Relaxed structures from a DFT study of these cases:
- C on O's site with added H near the interface of amorphous HfO2 on amorphous InGaZn4O7
- C on O's site near the interface of amorphous HfO2 on amorphous InGaZn4O7

They can include metastable forms and reference structures, such as a clean host or a free molecule. Learned potentials proposed many of the starting structures, and made any amorphous part.

A periodic cell (CGa11HHf40In11O156Zn44, charge +7), relaxed in r2SCAN:
264
Lattice="11 0 0 0 11 0 0 0 26.5684" pbc="T T T"
O 5.079 2.685 0.036
Zn 10.066 0.357 0.079
O 4.608 8.628 0.195
O 2.991 6.436 0.627
O 0.038 7.212 0.587
O 9.562 9.552 0.908
In 1.44 2.486 1.01
Zn 7.358 7.001 1.241
O 6.176 5.453 1.421
Zn 2.697 8.213 1.431
Zn 3.516 0.125 1.52
O 1.236 4.482 1.501
O 1.981 9.926 1.516
O 5.488 10.916 1.469
Zn 6.006 1.88 1.557
In 7.727 10.376 1.72
O 10.855 1.296 1.927
O 7.937 1.432 2.005
Zn 4.411 5.936 2.045
O 3.012 1.85 2.134
Zn 10.341 8.09 2.215
O 6.762 8.549 2.245
O 9.074 3.946 2.641
Ga 9.426 2.174 2.746
Zn 7.121 4.334 2.706
O 8.769 7.047 2.732
Zn 5.015 9.12 2.682
Zn 0.832 10.756 2.786
O 3.832 7.612 2.985
O 5.723 3.063 3.061
Zn 1.633 5.143 3.223
In 3.723 2.949 3.724
O 3.579 5.156 3.662
O 0.401 6.574 3.712
O 10.733 9.348 3.838
In 9.403 5.53 3.951
Zn 7.758 8.291 3.968
O 7.74 10.347 3.954
O 4.509 10.21 4.195
O 1.808 0.424 4.425
O 1.681 3.337 4.385
Zn 6.084 0.283 4.528
O 9.997 1.652 4.576
O 7.364 4.898 4.643
Ga 3.617 6.864 4.743
Zn 9.491 10.683 4.674
Ga 0.558 8.015 4.88
Ga 0.849 1.817 5.099
O 4.94 1.92 5.199
Zn 6.181 3.447 5.169
Ga 2.96 10.193 5.17
O 2.375 8.406 5.264
O 10.199 4.783 5.729
O 8.225 7.493 5.684
O 5.097 7.409 5.754
Zn 1.181 4.514 5.931
Zn 6.603 6.151 5.985
O 2.549 5.856 6.136
Zn 9.53 2.998 6.154
O 6.358 10.853 6.511
O 0.136 7.569 6.612
O 9.059 10.488 6.629
O 0.491 2.648 6.744
O 5.353 4.51 6.711
Zn 5.448 9.069 6.653
O 0.908 10.509 6.688
Zn 4.887 1.172 6.927
O 7.855 2.48 6.913
O 3.771 10.482 6.898
In 9.638 6.213 7.201
Zn 8.249 8.707 7.193
Ga 7.746 0.692 7.329
Zn 1.992 7.436 7.255
H 9.808 10.568 7.267
Zn 3.799 5.213 7.55
O 7.659 5.608 7.734
C 0.757 10.036 7.81
In 6.642 3.837 8.252
O 6.566 8.577 8.277
O 1.685 9.226 8.373
O 5.288 2.113 8.534
Zn 0.596 3.229 8.614
O 10.475 4.846 8.647
O 10.751 10.298 8.573
Ga 3.159 10.395 8.603
O 3.291 6.862 8.687
O 9.155 7.725 8.71
O 2.425 4.134 8.852
O 7.996 0.324 9.097
Zn 3.522 2.644 9.272
In 7.129 6.708 9.446
O 2.513 0.842 9.56
O 5.633 5.108 9.825
O 4.392 9.888 9.82
Zn 4.43 7.909 9.858
O 10.854 1.893 9.974
In 10.474 8.679 10.021
O 7.722 3.148 10.125
In 6.967 9.752 10.075
Zn 8.938 1.614 10.157
Zn 6.197 1.966 10.346
Ga 10.233 5.601 10.266
In 2.392 5.828 10.31
O 0.551 6.896 10.515
Ga 0.99 0.549 10.588
O 8.542 6.09 10.93
O 6.134 7.967 10.896
O 4.329 2.405 11.037
O 8.793 9.132 11.247
O 0.87 9.802 11.174
O 6.398 0.349 11.317
Zn 4.861 4.371 11.406
In 4.256 0.196 11.488
Zn 8.277 4.251 11.611
O 3.564 7.449 11.615
O 10.578 4.433 11.671
O 2.78 4.596 11.915
Zn 10.709 2.591 11.981
Zn 1.978 8.461 12.185
O 1.209 1.369 12.317
O 9.098 1.538 12.404
Zn 2.772 2.618 12.395
Zn 8.299 7.526 12.438
Zn 9.111 10.553 12.539
Ga 5.106 7.971 12.693
O 4.945 9.806 12.934
Zn 0.205 5.548 13.134
Zn 6.438 0.11 13.313
O 3.887 1.139 13.331
O 5.014 4.225 13.354
O 6.656 7.136 13.414
O 8.203 4.156 13.495
O 1.347 7.066 13.473
Zn 1.03 10.905 13.729
Zn 3.195 5.035 13.818
O 9.538 6.643 13.786
Zn 6.537 5.191 13.883
O 2.347 9.467 13.929
O 7.732 9.882 13.866
O 10.358 9.95 13.943
O 6.606 1.891 14.069
Ga 8.396 2.388 14.118
O 2.635 3.13 14.35
Zn 10.708 8.085 14.316
O 10.847 4.206 14.593
O 4.536 7.802 14.583
Zn 3.899 10.492 14.587
Hf 4.776 2.451 14.726
Hf 2.519 7.738 15.162
O 9.698 1.67 15.305
Hf 0.956 2.653 15.298
Hf 9.211 5.251 15.338
O 1.373 0.677 15.498
O 2.823 5.769 15.542
Hf 8.893 10.24 15.504
O 7.204 5.837 15.638
Hf 6.439 7.74 15.585
O 4.695 0.776 15.953
O 0.663 7.875 16.026
O 8.419 8.357 16.022
O 8.156 3.649 16.101
O 4.88 3.866 16.156
O 7.584 0.509 16.399
O 2.97 9.037 16.746
O 10.39 9.936 16.809
O 1.697 3.356 16.933
O 5.836 9.21 16.881
O 5.35 6.671 17.023
O 9.728 5.999 17.081
Hf 1.387 10.356 17.12
Hf 8.706 2.063 17.318
Hf 3.237 4.793 17.295
Hf 6.522 4.749 17.402
Hf 5.804 0.15 17.565
Hf 10.324 7.896 17.588
Hf 4.381 8.051 18.121
O 10.149 3.514 18.151
O 1.919 0.832 18.252
O 10.182 1.019 18.344
O 7.233 3.031 18.341
O 2.927 6.492 18.378
O 4.832 4.47 18.569
Hf 0.8 2.393 18.726
O 7.607 5.903 18.738
O 0.78 9.112 18.699
O 7.477 0.491 18.84
O 4.581 10.037 18.848
O 8.882 8.641 18.876
O 5.085 1.63 19.195
O 2.256 3.986 19.249
O 0.105 6.608 19.167
Hf 9.471 5.134 19.251
Hf 9.198 10.631 19.608
O 5.502 7.534 19.762
Hf 4.173 3.386 20.143
Hf 1.68 5.752 20.232
Hf 7.583 7.674 20.17
Hf 7.114 2.089 20.296
Hf 4.321 0.11 20.524
O 8.532 3.712 20.494
Hf 1.122 9.017 20.634
O 0.53 2.102 20.671
O 8.856 1.195 20.838
O 2.356 10.543 20.804
O 10.83 4.719 20.857
O 2.581 7.604 20.859
O 8.897 6.461 20.975
O 8.019 9.582 21.026
O 10.648 10.35 21.067
O 3.336 1.851 21.182
O 5.858 3.483 21.201
O 3.509 5.067 21.29
O 6.092 0.623 21.425
Hf 9.847 2.776 21.699
Hf 4.648 7.361 21.674
O 4.723 9.465 21.736
Hf 1.639 1.021 22.053
O 6.697 7.918 22.116
O 10.945 7.948 22.11
O 1.327 5.865 22.413
Hf 10.112 5.97 22.541
Hf 6.609 9.987 22.504
O 5.699 5.89 22.695
O 7.866 2.564 22.799
O 1.703 3.102 23.014
Hf 9.99 9.896 23.015
O 10.83 1.196 23.109
Hf 6.491 4.109 23.068
O 1.318 9.746 23.104
Hf 2.871 4.628 23.21
O 10.22 3.952 23.344
O 3.606 7.391 23.415
O 8.257 10.902 23.421
O 8.226 5.54 23.546
Hf 1.556 7.651 23.522
O 2.646 0.855 23.835
O 4.583 3.552 23.77
O 8.868 8.307 23.81
Hf 7.066 7.159 24.106
O 5.663 0.805 24.421
O 6.012 8.981 24.384
Hf 7.71 1.443 24.625
Hf 0.4 2.612 24.634
O 10.939 6.798 24.564
O 2.393 5.785 24.826
Zn 9.005 4.264 25.015
O 10.661 9.877 24.993
Hf 4.003 2.038 25.053
O 7.184 3.538 25.062
Hf 1.806 10.48 25.073
O 5.627 6.14 25.293
O 2.212 8.504 25.321
O 9.484 1.857 25.423
Hf 3.954 7.212 25.515
O 2.272 3.09 25.609
O 10.774 4.196 25.839
Hf 9.799 8.164 25.767
Hf 5.534 10.284 25.906
O 3.611 0.149 26.025
O 0.863 1.018 26.028
O 8.047 7.243 26.023
O 7.421 10.959 26.174
Zn 5.928 4.431 26.316
Hf 1.06 5.648 26.427

A periodic cell (CGa11HHf40In11O156Zn44, charge +7), relaxed in HSE06:
264
Lattice="11 0 0 0 11 0 0 0 26.5684" pbc="T T T"
O 5.071 2.696 0.048
Zn 10.08 0.369 0.053
O 4.608 8.631 0.199
O 2.993 6.441 0.638
O 0.023 7.224 0.568
O 9.544 9.58 0.862
In 1.469 2.484 0.997
Zn 7.364 7.008 1.248
O 6.19 5.448 1.446
Zn 2.742 8.211 1.449
Zn 3.536 0.148 1.505
O 1.241 4.468 1.494
O 5.503 10.923 1.45
Zn 6.01 1.89 1.567
O 2.045 9.915 1.636
In 7.734 10.405 1.716
O 10.88 1.325 1.925
O 7.958 1.438 2.018
Zn 4.413 5.914 2.067
Zn 10.292 8.169 2.142
O 2.99 1.844 2.18
O 6.813 8.582 2.247
Ga 9.45 2.19 2.743
O 9.063 3.952 2.666
Zn 5.049 9.104 2.665
Zn 7.093 4.333 2.769
O 8.795 7.081 2.764
Zn 0.893 10.84 2.822
O 3.88 7.591 3.014
O 5.727 3.023 3.119
Zn 1.671 5.067 3.228
O 3.6 5.135 3.706
O 0.45 6.514 3.711
In 3.735 2.901 3.786
O 10.749 9.379 3.784
In 9.419 5.541 3.926
Zn 7.787 8.323 3.995
O 7.797 10.367 3.991
O 4.561 10.235 4.151
O 1.826 0.422 4.523
O 1.716 3.314 4.465
Zn 6.122 0.274 4.578
O 10.017 1.688 4.579
O 7.373 4.911 4.681
Ga 0.66 8.038 4.689
Zn 9.535 10.73 4.702
Ga 3.637 6.846 4.764
Ga 3.046 10.195 5.13
Ga 0.849 1.803 5.215
Zn 6.194 3.424 5.246
O 2.389 8.439 5.221
O 4.939 1.885 5.266
O 10.166 4.874 5.739
O 8.161 7.545 5.744
O 5.057 7.43 5.823
Zn 1.168 4.551 5.956
Zn 6.566 6.161 6.008
Zn 9.508 3.058 6.123
O 2.517 5.927 6.181
O 0.068 7.606 6.417
O 6.379 10.8 6.556
O 5.351 4.536 6.722
O 0.353 10.96 6.677
O 0.438 2.771 6.765
Zn 5.379 9.048 6.819
O 9.178 10.604 6.798
O 7.825 2.519 6.88
O 3.656 10.4 6.937
Zn 4.799 1.053 6.975
H 0.017 8.381 6.991
In 9.52 6.205 7.219
Zn 2.16 7.509 7.312
Zn 8.203 8.74 7.25
Ga 7.682 0.76 7.375
C 10.399 10.779 7.433
Zn 3.786 5.194 7.593
O 7.576 5.676 7.834
In 6.592 3.857 8.293
O 6.597 8.608 8.386
O 1.485 8.928 8.411
O 5.249 2.141 8.475
Ga 2.65 10.314 8.528
Zn 0.587 3.32 8.647
O 9.384 7.846 8.558
O 10.464 4.955 8.652
O 10.395 10.706 8.684
O 3.447 6.829 8.751
O 2.436 4.169 8.872
O 7.782 0.506 9.157
O 2.198 0.976 9.201
Zn 3.442 2.561 9.219
In 6.912 6.685 9.54
In 10.774 8.762 9.785
O 3.96 10.012 9.829
O 5.574 5.059 9.867
Zn 4.302 8.127 9.916
O 10.79 2.072 10.026
Zn 8.911 1.704 10.184
Zn 6.168 1.818 10.217
O 7.622 3.173 10.159
In 7.16 9.736 10.155
Ga 10.222 5.728 10.264
In 2.451 5.858 10.335
Ga 0.936 0.683 10.508
O 0.607 6.92 10.575
O 8.491 6.171 10.871
O 6.059 8.07 10.916
O 4.245 2.292 10.983
O 0.886 9.937 11.134
O 8.947 9.131 11.165
O 6.343 0.272 11.312
Zn 4.822 4.234 11.41
In 4.24 0.128 11.538
Zn 8.283 4.318 11.585
O 10.483 4.522 11.664
O 3.538 7.487 11.658
O 2.784 4.598 11.93
Zn 10.715 2.685 11.997
Zn 1.933 8.498 12.186
O 1.198 1.426 12.282
O 9.124 1.548 12.379
Zn 2.781 2.607 12.403
Zn 8.345 7.574 12.424
Zn 9.241 10.532 12.5
Ga 5.095 7.983 12.713
O 4.964 9.806 13.029
Zn 0.19 5.594 13.124
Zn 6.459 0.113 13.3
O 3.9 1.142 13.348
O 5.035 4.198 13.357
O 6.675 7.165 13.393
O 8.201 4.159 13.489
O 1.331 7.105 13.499
Zn 1.067 10.946 13.695
Zn 3.23 5.026 13.836
O 9.537 6.671 13.796
O 7.826 9.951 13.8
Zn 6.542 5.214 13.861
O 2.36 9.489 13.935
Ga 8.402 2.369 14.027
O 10.41 9.975 13.975
O 6.619 1.884 14.079
Zn 10.71 8.105 14.347
O 2.654 3.13 14.366
O 10.854 4.218 14.574
O 4.532 7.735 14.58
Zn 3.902 10.514 14.632
Hf 4.792 2.452 14.734
Hf 2.525 7.746 15.153
O 9.657 1.716 15.291
Hf 0.971 2.682 15.301
Hf 9.208 5.259 15.328
O 1.345 0.702 15.489
Hf 8.896 10.264 15.495
O 2.801 5.776 15.553
O 7.201 5.851 15.623
Hf 6.431 7.735 15.582
O 4.705 0.798 15.979
O 8.385 8.399 15.982
O 0.688 7.97 16.055
O 8.143 3.719 16.16
O 4.885 3.884 16.155
O 7.592 0.509 16.433
O 2.994 9.045 16.733
O 1.712 3.363 16.94
O 5.819 9.208 16.874
O 10.355 9.961 16.859
O 9.75 6.041 17.046
O 5.364 6.668 17.037
Hf 1.369 10.335 17.085
Hf 8.709 2.098 17.285
Hf 3.249 4.798 17.297
Hf 6.534 4.749 17.394
Hf 5.809 0.144 17.58
Hf 10.343 7.905 17.612
O 10.172 3.54 18.114
Hf 4.393 8.057 18.12
O 1.867 0.819 18.221
O 7.217 2.99 18.332
O 10.14 1.066 18.369
O 2.94 6.492 18.394
O 4.841 4.459 18.568
Hf 0.796 2.396 18.715
O 7.631 5.894 18.734
O 0.806 9.109 18.7
O 7.44 0.426 18.891
O 8.886 8.636 18.885
O 4.589 10.031 18.862
O 5.086 1.622 19.212
Hf 9.487 5.127 19.246
O 0.113 6.602 19.162
O 2.269 3.988 19.251
Hf 9.196 10.636 19.598
O 5.52 7.537 19.767
Hf 4.185 3.393 20.143
Hf 1.696 5.759 20.223
Hf 7.6 7.664 20.175
Hf 7.116 2.072 20.286
Hf 4.339 0.109 20.536
O 8.554 3.684 20.464
Hf 1.144 9.038 20.637
O 0.535 2.117 20.666
O 2.374 10.565 20.803
O 8.851 1.177 20.853
O 10.839 4.725 20.851
O 2.586 7.609 20.873
O 8.901 6.44 20.972
O 10.666 10.36 21.048
O 8.094 9.551 21.08
O 3.355 1.858 21.182
O 5.874 3.476 21.2
O 3.518 5.072 21.288
O 6.105 0.609 21.442
Hf 9.844 2.761 21.696
Hf 4.66 7.365 21.673
O 4.739 9.458 21.747
Hf 1.655 1.052 22.036
O 6.701 7.91 22.111
O 10.95 7.949 22.096
O 1.334 5.867 22.41
Hf 10.127 5.961 22.528
Hf 6.634 9.973 22.506
O 5.708 5.891 22.711
O 7.88 2.572 22.806
O 1.728 3.119 23.026
Hf 9.977 9.891 22.971
O 10.852 1.206 23.102
Hf 6.497 4.105 23.065
O 1.333 9.739 23.07
Hf 2.889 4.654 23.211
O 10.232 3.95 23.332
O 3.606 7.351 23.412
O 8.26 10.902 23.434
O 8.234 5.539 23.545
Hf 1.558 7.652 23.507
O 2.66 0.863 23.819
O 4.586 3.563 23.777
O 8.859 8.309 23.799
Hf 7.065 7.151 24.106
O 5.667 0.82 24.439
O 6.022 8.984 24.382
O 10.943 6.807 24.544
Hf 7.715 1.447 24.627
Hf 0.412 2.62 24.626
O 2.389 5.786 24.842
O 10.674 9.867 24.948
Zn 9.013 4.259 24.999
Hf 1.805 10.486 25.023
Hf 4.011 2.04 25.051
O 7.183 3.539 25.059
O 5.624 6.154 25.309
O 2.229 8.521 25.295
O 9.493 1.874 25.412
Hf 3.946 7.213 25.517
O 2.277 3.076 25.622
Hf 9.797 8.168 25.725
O 10.787 4.207 25.826
Hf 5.539 10.29 25.903
O 3.608 0.148 26.013
O 0.874 1.008 26.016
O 8.053 7.242 26.021
O 7.42 10.979 26.175
Zn 5.934 4.439 26.32
Hf 1.055 5.654 26.436

A periodic cell (CGa11HHf40In11O156Zn44, charge +7), relaxed in HSE06:
264
Lattice="11 0 0 0 11 0 0 0 26.5684" pbc="T T T"
O 5.08 2.684 0.025
Zn 10.074 0.36 0.073
O 4.604 8.627 0.179
O 2.99 6.438 0.618
O 0.03 7.207 0.582
O 9.553 9.552 0.897
In 1.443 2.486 0.996
Zn 7.36 6.999 1.239
O 6.179 5.449 1.417
Zn 2.728 8.219 1.426
Zn 3.516 0.141 1.506
Zn 6.012 1.875 1.547
O 1.238 4.474 1.481
O 2.003 9.923 1.546
O 5.487 10.912 1.458
In 7.729 10.378 1.711
O 10.866 1.305 1.92
O 7.95 1.422 1.995
Zn 4.411 5.933 2.043
O 2.999 1.858 2.131
Zn 10.328 8.086 2.21
O 6.78 8.56 2.233
Ga 9.433 2.17 2.738
O 9.069 3.937 2.66
Zn 7.11 4.332 2.715
O 8.768 7.039 2.747
Zn 5.037 9.112 2.699
Zn 0.841 10.759 2.794
O 3.85 7.607 2.988
O 5.717 3.053 3.055
Zn 1.634 5.135 3.202
In 3.721 2.95 3.709
O 3.576 5.153 3.658
O 0.395 6.551 3.722
O 10.73 9.337 3.837
O 7.745 10.35 3.946
In 9.396 5.52 3.95
Zn 7.774 8.299 3.969
O 4.503 10.218 4.188
O 1.804 0.422 4.444
O 1.688 3.338 4.384
Zn 6.079 0.28 4.53
O 10.005 1.649 4.566
O 7.354 4.908 4.641
Ga 3.62 6.864 4.743
Zn 9.491 10.681 4.684
Ga 0.554 8.001 4.874
Ga 0.852 1.826 5.094
O 4.921 1.941 5.194
Zn 6.151 3.474 5.176
O 2.367 8.403 5.248
Ga 2.96 10.184 5.162
O 10.177 4.791 5.731
O 8.21 7.503 5.702
O 5.088 7.415 5.759
Zn 1.166 4.527 5.912
Zn 6.605 6.161 5.994
Zn 9.529 2.993 6.148
O 2.551 5.858 6.132
O 6.347 10.861 6.509
O 0.13 7.543 6.599
O 9.04 10.497 6.639
O 0.486 2.657 6.732
O 5.361 4.528 6.73
Zn 5.438 9.069 6.679
O 0.865 10.49 6.679
Zn 4.87 1.169 6.91
O 7.863 2.482 6.94
O 3.761 10.469 6.9
In 9.629 6.21 7.209
Zn 1.986 7.432 7.25
Zn 8.252 8.704 7.213
Ga 7.728 0.697 7.332
H 9.789 10.572 7.271
Zn 3.793 5.226 7.555
O 7.658 5.617 7.76
C 0.725 10.02 7.797
In 6.64 3.848 8.261
O 6.567 8.593 8.305
O 1.656 9.225 8.35
O 5.277 2.129 8.509
Zn 0.599 3.232 8.603
O 10.472 4.853 8.648
O 10.728 10.277 8.563
Ga 3.107 10.419 8.59
O 3.283 6.874 8.708
O 9.163 7.72 8.723
O 2.428 4.146 8.861
O 7.967 0.333 9.1
Zn 3.504 2.626 9.26
O 2.405 0.898 9.41
In 7.114 6.704 9.46
O 5.643 5.103 9.834
Zn 4.406 7.946 9.884
O 4.271 9.918 9.868
O 10.835 1.898 9.973
In 10.489 8.672 10.018
Zn 8.929 1.633 10.131
O 7.691 3.138 10.14
In 7.023 9.735 10.098
Zn 6.18 1.914 10.293
Ga 10.228 5.605 10.263
In 2.39 5.824 10.306
O 0.554 6.888 10.512
Ga 0.992 0.558 10.555
O 8.537 6.087 10.928
O 6.13 7.984 10.894
O 4.306 2.35 11.023
O 0.878 9.812 11.147
O 6.401 0.323 11.308
O 8.822 9.128 11.252
Zn 4.847 4.338 11.397
In 4.287 0.172 11.54
Zn 8.283 4.248 11.613
O 3.571 7.456 11.638
O 10.566 4.437 11.668
O 2.799 4.598 11.901
Zn 10.723 2.589 11.957
Zn 1.977 8.464 12.191
O 1.226 1.363 12.285
O 9.116 1.542 12.41
Zn 2.785 2.608 12.4
Zn 8.303 7.511 12.446
Zn 9.153 10.549 12.554
Ga 5.105 7.973 12.708
O 4.979 9.803 12.981
Zn 0.184 5.555 13.142
Zn 6.461 0.126 13.317
O 3.904 1.133 13.35
O 5.025 4.209 13.35
O 6.653 7.139 13.417
O 8.207 4.153 13.506
O 1.338 7.075 13.481
Zn 1.053 10.912 13.728
Zn 3.216 5.021 13.822
O 9.538 6.647 13.801
Zn 6.539 5.187 13.895
O 2.363 9.471 13.928
O 7.774 9.929 13.866
O 10.382 9.956 13.971
O 6.617 1.899 14.083
Ga 8.41 2.378 14.086
O 2.636 3.125 14.35
Zn 10.709 8.087 14.337
O 10.85 4.218 14.608
O 4.533 7.787 14.588
Zn 3.915 10.483 14.62
Hf 4.786 2.453 14.736
Hf 2.52 7.737 15.159
O 9.686 1.707 15.315
Hf 0.957 2.666 15.308
Hf 9.208 5.253 15.355
O 1.357 0.688 15.501
O 2.818 5.771 15.541
Hf 8.899 10.245 15.523
O 7.203 5.846 15.641
Hf 6.434 7.74 15.593
O 4.708 0.787 15.966
O 0.678 7.909 16.041
O 8.4 8.376 16.007
O 8.143 3.687 16.147
O 4.88 3.876 16.155
O 7.593 0.512 16.42
O 2.983 9.045 16.733
O 10.384 9.937 16.849
O 1.704 3.36 16.938
O 5.828 9.211 16.884
O 5.358 6.674 17.033
O 9.74 6.021 17.082
Hf 1.384 10.349 17.116
Hf 8.701 2.083 17.319
Hf 3.24 4.798 17.297
Hf 6.526 4.751 17.406
Hf 5.806 0.151 17.577
Hf 10.355 7.894 17.619
O 10.157 3.526 18.14
Hf 4.386 8.057 18.121
O 1.894 0.833 18.241
O 7.22 3.021 18.349
O 10.16 1.041 18.358
O 2.934 6.496 18.38
O 4.83 4.464 18.564
Hf 0.793 2.396 18.726
O 7.615 5.898 18.741
O 0.817 9.103 18.707
O 7.462 0.481 18.855
O 8.896 8.63 18.882
O 4.58 10.037 18.852
O 5.083 1.624 19.202
O 2.261 3.989 19.248
O 0.114 6.602 19.174
Hf 9.475 5.132 19.259
Hf 9.186 10.63 19.605
O 5.506 7.538 19.764
Hf 4.178 3.391 20.141
Hf 1.688 5.753 20.236
Hf 7.586 7.669 20.168
Hf 7.112 2.082 20.3
Hf 4.324 0.111 20.529
O 8.543 3.698 20.484
Hf 1.133 9.029 20.65
O 0.527 2.106 20.67
O 8.851 1.185 20.843
O 2.358 10.559 20.816
O 10.833 4.721 20.856
O 2.58 7.601 20.872
O 8.902 6.454 20.971
O 7.995 9.578 21.003
O 10.629 10.324 21.061
O 3.345 1.857 21.177
O 5.863 3.484 21.197
O 3.506 5.059 21.29
O 6.085 0.623 21.434
Hf 9.84 2.762 21.7
Hf 4.656 7.366 21.676
O 4.729 9.462 21.736
Hf 1.652 1.051 22.051
O 6.703 7.913 22.114
O 10.953 7.937 22.112
O 1.33 5.856 22.413
Hf 10.119 5.961 22.533
Hf 6.614 9.982 22.497
O 5.703 5.891 22.695
O 7.864 2.563 22.792
O 1.711 3.1 23.016
Hf 9.999 9.891 23.017
O 10.842 1.194 23.104
Hf 6.493 4.109 23.063
O 1.316 9.734 23.094
Hf 2.877 4.63 23.21
O 10.223 3.945 23.335
O 3.606 7.373 23.411
O 8.261 10.896 23.415
O 8.231 5.541 23.54
Hf 1.557 7.64 23.519
O 2.652 0.849 23.828
O 4.583 3.555 23.768
O 8.874 8.313 23.811
Hf 7.072 7.159 24.106
O 5.666 0.806 24.425
O 6.021 8.982 24.376
Hf 7.711 1.437 24.619
Hf 0.402 2.61 24.63
O 10.944 6.797 24.562
O 2.392 5.785 24.823
Hf 4.007 2.033 25.047
O 7.185 3.533 25.049
Zn 9.009 4.258 25.002
O 10.675 9.871 24.989
Hf 1.808 10.477 25.056
O 5.629 6.147 25.288
O 2.22 8.506 25.304
O 9.486 1.859 25.409
Hf 3.952 7.208 25.507
O 2.274 3.081 25.604
O 10.781 4.195 25.828
Hf 9.801 8.164 25.764
Hf 5.537 10.283 25.903
O 3.613 0.146 26.011
O 0.87 1.015 26.019
O 8.055 7.238 26.018
O 7.419 10.964 26.169
Zn 5.93 4.431 26.306
Hf 1.057 5.65 26.419
